First-principles data

| compound | space group | system | functional | remark | result |
|---|---|---|---|---|---|
| α-quartz silicon dioxide | - | F interstitial, 0 charge state, S = 1/2, symmetry close to C1 | r2SCAN on HSE06 geometries | - | spin population summed over all F atoms 0.01 electrons; spin population summed over all O atoms 1.00 electrons; spin population summed over all Si atoms -0.01 electrons |
| zinc-blende SiGe | - | F-vacancy pair (F_i–Vac_Ge), ordered alloy, q = -2, S = 1/2, near-Cs symmetry | PBEsol on HSE06 geometries | - | spin population summed over all F atoms 0.02 electrons; spin population summed over all Ge atoms 0.55 electrons; spin population summed over all Si atoms 0.43 electrons |
| IGZO | P2/m, #10 | F interstitial, row-ordered Ga/Zn, charge state +2, S = 3/2, approximate Cs symmetry | r2SCAN on HSE06 geometries | - | spin population summed over all F atoms 0.04 electrons; spin population summed over all Ga atoms -0.04 electrons; spin population summed over all In atoms -0.01 electrons; spin population summed over all O atoms 2.89 electrons; spin population summed over all Zn atoms 0.13 electrons |
| bixbyite indium(III) oxide | - | F interstitial, 0 charge state, S = 1/2, symmetry close to C1 | r2SCAN on HSE06 geometries | - | spin population summed over all F atoms 0.09 electrons; spin population summed over all In atoms -0.02 electrons; spin population summed over all O atoms 0.93 electrons |
| monoclinic hafnia | P2_1/c, #14 | F-F pair (F_i–F_O), net charge +1, electron spin 1/2, host O site with 3 bonds to Hf averaging 2.08 Å, symmetry close to C1 | HSE06 | a lower, rearranged state exists | spin population summed over all F atoms 0.08 electrons; spin population summed over all Hf atoms -0.02 electrons; spin population summed over all O atoms 0.95 electrons |
| disilicon dinitride oxide | Cmc2_1, #36 | H-F pair (H_i–F_O), Q = -1, S = 1/2, point group ~Cs | HSE06 | this charge is never the stable one | spin population summed over all F atoms 0.07 electrons; spin population summed over all H atoms 0.19 electrons; spin population summed over all N atoms 0.17 electrons; spin population summed over all O atoms 0.04 electrons; spin population summed over all Si atoms 0.53 electrons |
| alpha-gallium(III) nitride | - | F replacing N, Q = +1, S = 1/2, point group ~Cs | PBEsol on HSE06 geometries | this charge is never the stable one | spin population summed over all F atoms 0.12 electrons; spin population summed over all Ga atoms 0.48 electrons; spin population summed over all N atoms 0.39 electrons |